Computed values

RbMn2SbS [I4mm] was studied in r2SCAN+rVV10, where its D_calc equals 4.53 g/cm3, its E_hull (compound itself excluded from the hull) equals -3 meV/atom and its cohesive energy E_c equals 3.53 eV/atom. Within DFT-r2SCAN, ordered Cs0.5K0.5Sn [P42/n] is found to have a D_calc of 3.37 g/cm3, an E_hull (compound itself excluded from the hull) of 196 meV/atom and a cohesive energy E_c of 2.21 eV/atom. Within r2SCAN+rVV10, Tc3Ge3As4 [R-3m] is found to have a D_calc of 8.07 g/cm3, an E_hull (compound itself excluded from the hull) of 70 meV/atom, a cohesive energy E_c of 4.62 eV/atom and a density of states at the Fermi level of 0.34 per eV per atom. Within DFT-PBE, Cs2HgPdCl6 [I4/mmm] is found to have a D_calc of 4.05 g/cm3, an E_hull (compound itself excluded from the hull) of 2 meV/atom and a cohesive energy E_c of 2.61 eV/atom. Ca2CoRuO6 [R-3] was studied in r2SCAN+rVV10, where its D_calc equals 5.25 g/cm3, its E_hull (compound itself excluded from the hull) equals 25 meV/atom and its cohesive energy E_c equals 5.45 eV/atom. Within r2SCAN+U, LiNiCr(BO3)2 [R3] is found to have a D_calc of 4.12 g/cm3. Within r2SCAN+rVV10, thallium(I) fluoride (TlF) [I-43d] is found to have a D_calc of 7.34 g/cm3 and a cohesive energy E_c of 3.32 eV/atom. Experiment gives TlF (Pbcm) a density of 8.23 g/cm³ (277 K) and a cohesive energy of 582 kJ/mol (heats of formation). NaRu2P2 [I4/mmm] was studied in DFT-r2SCAN, where its D_calc equals 6.15 g/cm3, its cohesive energy E_c equals 4.79 eV/atom and its density of states at the Fermi level equals 0.474 per eV per atom. Mn2VSi [Fm-3m] was studied in DFT-r2SCAN, where its D_calc equals 7.03 g/cm3, its E_hull (compound itself excluded from the hull) equals -39 meV/atom, its cohesive energy E_c equals 4.35 eV/atom and its density of states at the Fermi level equals 0.44 per eV per atom. BaLaTiMoO6 [Pc] was studied in DFT-r2SCAN, where its D_calc equals 6.63 g/cm3, its E_hull (compound itself excluded from the hull) equals 52 meV/atom and its cohesive energy E_c equals 6.44 eV/atom. Within r2SCAN+U, Mn4Mo3O13 [P-43m] is found to have a D_calc of 1.88 g/cm3. Within DFT-r2SCAN, Ba3SrCuO5 [Imm2] is found to have a D_calc of 5.93 g/cm3, an E_hull (compound itself excluded from the hull) of 28 meV/atom and a cohesive energy E_c of 5.03 eV/atom. LiNi2SbO6 [R3] was studied in DFT-r2SCAN, where its D_calc equals 5.76 g/cm3, its E_hull (compound itself excluded from the hull) equals 65 meV/atom and its cohesive energy E_c equals 4.45 eV/atom. Sc6Be16Si7 [Fm-3m] was studied in DFT-r2SCAN, where its D_calc equals 2.91 g/cm3, its E_hull (compound itself excluded from the hull) equals 261 meV/atom, its cohesive energy E_c equals 4.21 eV/atom and its density of states at the Fermi level equals 0.36 per eV per atom. Within DFT-r2SCAN, MgFeAs [P-62m] is found to have a D_calc of 5.42 g/cm3, a cohesive energy E_c of 3.36 eV/atom and a density of states at the Fermi level of 0.109 per eV per atom. Within DFT-r2SCAN, LiCr2O4 [Imma] is found to have a D_calc of 4.73 g/cm3, a cohesive energy E_c of 5.08 eV/atom and a density of states at the Fermi level of 0.385 per eV per atom.